ZrSi₃O₈ (P3m1) was studied in PBE, where its V/N equals 20 Å³/atom.
Within PBE, Hf₄Zr₂C₃N₃ (Cm) (-2.4% biaxial strain in the (010) plane) is found to have a d_max from Zr to its first coordination shell of 2.356 Å and a perpendicular strain ε_⊥ along the (010) normal of 1.375 %.
Within RPBE, an atomically thin sheet of WMoSe₂Te₂ (remark: doubtful) is found to have an electron work function of 4.1 eV.
cubic perovskite KNiF₃ was studied in r²SCAN (remark: not the ground state), where its V/N equals 13 Å³/atom.